Computed values

1. scheelite-type BaMoO4 in I41/a: HSE06 theoretical E_g (direct) 5.73 eV, ρ_calc 4.88 g/cm3, ΔE vs. competing phases -145 meV atom⁻¹ [observed: optical gap = 4.3 eV (scheelite, powder, solid-state synthesis at 900 C, crystallite size 154 nm, UV-Vis absorption), density = 4.975 g/cm³ (298 K)]
2. tetragonal YIrPtSi2 in P4/nmm: PBE ΔE_f -1.1 eV/atom